Simulation summary

Al<sub>2</sub>W<sub>5</sub> intermetallic in R-3m
functional: PET-OMAD-S (machine-learned potential)
frequency of the lowest Γ-point optical mode (negative values denote imaginary frequencies): 96.79 cm⁻¹

Li<sub>2</sub>ScTlS<sub>2</sub>Se<sub>2</sub> in P1, -1.5% uniaxial strain along [010]
functional: r2SCAN meta-GGA
frequency of the lowest Γ-point optical mode (negative values denote imaginary frequencies): 63.05 cm⁻¹

Sn<sub>2</sub>C<sub>9</sub>Si in P3m1
functional: PET-MAD-S 1.6 (machine-learned potential)
frequency of the lowest Γ-point optical mode (negative values denote imaginary frequencies): -128.6 cm⁻¹

cobalt silicide Co<sub>3</sub>Si<sub>2</sub> in R-3m
functional: DFT (PBEsol)
frequency of the lowest Γ-point optical mode (negative values denote imaginary frequencies): 79.37 cm⁻¹